DFT results

The reaction [CH3O3S]* + Ru(EtCp)2 → EtCp* + [CH3O3S]Ru(EtCp) (Ru(EtCp)2 = bis(ethylcyclopentadienyl)ruthenium) at a full inhibitor layer of methanesulfonic acid (bound by MeSO3H + OH* → CH3SO3* + H2O; 3.4 per nm²) on amorphous SiO2 with 4.1 OH per nm² (1.45 nm² cell) was studied in rev-vdW-DF2//r2SCAN+rVV10 (remark: not checked against measurements; from a constrained structure, not a true saddle; one patch of a glass that a learned potential made; the constraint may raise the top; the slab has a lower form), where its ΔE‡ relative to the separated reactants equals 2.94 eV and its activation barrier from the adsorbed state equals 3.63 eV.

Within harmonic transition-state theory on optB88-vdW//rev-vdW-DF2, the reaction CH₃C(CH₂)CH₃* + O* → CH₃C(CH₂)CH₂* + OH* on the Mo(321) surface (remark: the same calculation in rev-vdW-DF2 missed its lab check on barriers) is found to have a log10 of the forward rate constant in s⁻¹ at 200 °C, per site at unit coverages of 0.9, a log10 of the forward rate constant in s⁻¹ at 300 °C, per site at unit coverages of 2.9, a log10 of the forward rate constant in s⁻¹ at 400 °C, per site at unit coverages of 4.3 and a log10 of the backward rate constant in site⁻¹ s⁻¹ at 300 °C and unit coverages of 2.1.

One impact of a neutral 25 eV Ar atom on bare Si(100), with buckled dimers (p(2×2)) (incident along the normal, aimed at a point 0.1 Å from the highest Si atom, on a line that passes 0.10 Å from Si at the top and 1.82 Å from Si 1.4 Å below the top, slab at 0 K, depths below the host's highest atom, negative above it) was studied in r2SCAN molecular dynamics (remark: one trajectory, not a mean), where its PE gain (t = 1.2 fs) equals 0.02 eV, its PE gain (t = 7.1 fs) equals 0.19 eV, its PE gain (t = 13.1 fs) equals 1.09 eV, its PE gain (t = 19.2 fs) equals 3.57 eV, its PE gain (t = 26.4 fs) equals 9.76 eV and its PE gain (t = 28 fs) equals 8.68 eV.

Within r2SCAN+rVV10, tetraisopropoxohafnium adsorbed on a full inhibitor layer of (dimethylamino)trimethylsilane (bound by SiMe3(NMe2) → SiC5H14N* + ½ H2; 2.0 per nm²), less one molecule per cell, on clean W(110) (1.48 nm² surface unit cell) (remark: not checked against measurements) is found to have a molecular ΔE_ads (negative for binding) of -1.22 eV.

Within LAK on r2SCAN geometries, a Ga atom (bonded to 4 O; 3.93 Å from the defect) at interstitial H (charge -1; as H on metal; nearest metals Zn at 1.7 Å, Zn at 1.7 Å, Ga at 3.3 Å, Zn at 3.5 Å and In at 3.7 Å) in a-InGaZnO₄ at a low density of 5.53 g/cm³ (remark: such values missed their lab check; a learned potential made the glass; usually not the lowest form at this charge) is found to have a gallium-71 quadrupolar coupling C_Q of 19.3 MHz.

Within r2SCAN on r2SCAN+rVV10 geometries, an Al atom (in C2H6Al; bonded to 2 C, and to 3 Ru of the surface) of the adsorbed product of the step AlMe3 → AlMe2* + Me* on clean Ru(0001) (adsorption density 0.99 nm⁻²) (remark: the product may have lower forms) is found to have a ground-state QTAIM charge of Al of 2.03 e, a Bader charge on core-ionised Al, counting the hole's positive charge of 1.23 e and a ΔN_Bader of the adsorbate (core-hole state minus ground state, overestimates charge transfer) of 1.55.

A Ta interstitial (Taᵢ) in monoclinic HfO₂ in P2₁/c (charge 0, spin 1/2, about C1 symmetry, nucleus: Hf with 7 O at 2.03 to 2.26 Å, 5.19 Å from the atom with the most spin) was studied in r2SCAN on HSE06 geometries (remark: hardly checked against measurements for such a metal; the orbital term is left out, and may be large; the isotropic part lacks core polarization), where its isotropic hyperfine coupling constant of ¹⁷⁷Hf equals 11.0 MHz and its ¹⁷⁷Hf anisotropic hyperfine parameter b (A∥ = a + 2b) equals 0.44 MHz.

Within HSE06 (partly with r2SCAN force constants) + T-matrix and Boltzmann transport, Ag incorporated on the C sublattice (Ag_C) in 4H-SiC (4H structure, h site of the C sublattice, defect charge +3, 1 × 10^20 defects per cm³, scattering by free carriers omitted, mean over directions) (remark: the same calculation in r2SCAN missed its lab check on dopants that give free carriers; from a small supercell, whose images affect the defect strongly) is found to have a phonon thermal conductivity at 300 K with the defect's mass mismatch but unchanged force constants of 172 W/m-K.

MoO_ads → Mo_ads + O_ads on Mo₅Si₃(110), Si-terminated was studied in r2SCAN+rVV10//rev-vdW-DF2 (remark: this method puts whole depositions too far uphill), where its surface reaction energy ΔE, each adsorbate in its own cell equals 0.09 eV.

Within DFT-r2SCAN, an O atom (bonded to 2 In, 1 Ga and 1 Zn; 3.28 Å from the defect) at an O vacancy (charge 0; the missing O was bonded to 1 In and 2 Ga; nearest metals Ga at 1.4 Å, In at 1.7 Å, Ga at 2.9 Å, Zn at 3.3 Å and Ga at 3.4 Å) in amorphous In-Ga-Zn-O (In:Ga:Zn = 1:2:1) (remark: such values missed their lab check; a learned potential made the glass) is found to have a C_Q (e²qQ/h) of ¹⁷O of -2.17 MHz and an asymmetry ηQ of the quadrupole coupling tensor of 0.81.

Within HSE06-D3(BJ)//r2SCAN+rVV10, the reaction Br* + H* → HBr(g) (recombinative desorption) at the two atoms of one dimer (Si-Br and Ge-H) on H/Si(001)-(2×1), H-covered everywhere but the reaction site (surface cell area 2.36 nm²) (remark: not checked against measurements) is found to have a net reaction energy to the desorbed, separated products of 2.78 eV.

Within DFT-r2SCAN, an O atom (bonded to 3 Ga; 2.73 Å from the defect) at interstitial H (charge +1; as a hydroxyl; nearest metals Ga at 2.3 Å, Ga at 2.6 Å, Ga at 2.6 Å, Ga at 2.7 Å and Ga at 2.9 Å) in a-InGaO (In:Ga = 1:5) (remark: such values missed their lab check; a learned potential made the glass) is found to have a C_Q (e²qQ/h) of ¹⁷O of 5.68 MHz and an asymmetry ηQ of the quadrupole coupling tensor of 0.28.

Interstitial N in α-Al2O3 in R-3c (charge +1, spin 1, about C1 symmetry) was studied in DD-PBE0 on HSE06 geometries (remark: a lower, rearranged state exists; the ground state is unsure), where its sum of Al atomic spin populations equals 0.06 electrons, its sum of N atomic spin populations equals 1.16 electrons and its sum of O atomic spin populations equals 0.78 electrons.

The (110) surface of ZrSi2 in Cmcm (outer planes as cut: Zr/Zr/Si/Si at depths of 0.0/0.8/1.3/2.0 Å, axes: 3.7 × 14.8 × 3.7 Å) was studied in RPBE//rev-vdW-DF2 (remark: not checked against measurements), where its surface energy σ (at mid-range chemical potentials) equals 2.5 J/m^2.

An N atom (bonded to 3 H, and to Al of the surface) of intact adsorbed NH3 on clean Al(111) (adsorption density 0.91 nm⁻²) was studied in PBEsol ΔSCF on r2SCAN+rVV10 geometries (remark: not checked against measurements), where its N 1s binding energy shift relative to N bonded to 3 H in gas-phase NH₃, with the work function of the adsorbate-free surface added equals -0.72 eV.